[SevenNet-0 (machine-learned potential)] Rh3BSn (No. 127): volume = 14.2 Å³/atom
[Stillinger-Weber (force field)] Zn3CdS2Se2 (No. 8): volume = 22.6 Å³/atom
[CHGNet 0.3.0 (machine-learned potential)] AuVNb2 (No. 123): volume = 17.0 Å³/atom
[DFT (PBEsol)] Ti4IrCo (P4/mmm): volume = 14.3 Å³/atom